DFT results

An ordered monolayer of the thiol C10H5F17S (R-SH → RS* + H*, R = 1H,1H,2H,2H-perfluorodecyl, H* on a surface anion) on bare MgO(100) surface (molecular coverage 3.79 nm⁻², 2 per periodic cell) was studied in r²SCAN+rVV10 on rev-vdW-DF2 geometries (remark: this kind of calculation missed its lab check; such changes were mostly too negative; protons moved, so the layer isn't quite the equation's product), where its ΔWF upon coating (vacuum-level offset, band bending not included) equals 2.14 eV.
A Zn atom (bonded to 4 O; 3.18 Å from the defect) at an O vacancy with two H 2.1 and 4.1 Å away (charge +2; as one H on metal and a hydroxyl; the missing O was bonded to 1 In and 2 Ga; the metals nearest to the vacant site are Ga at 2.4 Å, In at 2.5 Å, Ga at 2.6 Å, In at 3.2 Å and In at 3.3 Å) in amorphous indium gallium zinc oxide with an atomic ratio of In:Ga:Zn = 3:2:1 was studied in LAK on r²SCAN geometries (remark: such values missed their lab check; a learned potential made the glass), where its QCC C_Q for Zn-67 equals 18.2 MHz.